Calculated properties

tetragonal Hf$_3$Se$_2$ (space group I4/mmm, #139), +1.5% uniaxial strain along [110] / r2SCAN+D3(BJ) / volume per atom: 21.2 Å³ per atom